Computed values

bare TiN(100) surface, surface Ti atom (bonded to 5 N, and to Si of the adsorbate; 0.1 Å below the adsorbate-free surface's top heavy atom) beside reacted SiBr4 (split into Br3Si (on Ti) and Br (on Ti)), 0.86 nm⁻² coverage by r2SCAN on r2SCAN+rVV10 geometries (remark: other products may be lower) => ground-state QTAIM charge of Ti 1.80 e, QTAIM charge of Ti in the presence of the core hole, including the hole's charge 1.42 e
clean anatase TiO₂(101), surface Ti atom (bonded to 5 O, and to Cl of the adsorbate; 0.6 Å below the adsorbate-free surface's top heavy atom) beside reacted SiCl4 (split into Cl3Si (on O and Ti) and Cl (on Ti)), 0.86 nm⁻² coverage by r2SCAN on r2SCAN+rVV10 geometries (remark: other products may be lower) => ground-state QTAIM charge of Ti 2.28 e, QTAIM charge of Ti in the presence of the core hole, including the hole's charge 2.05 e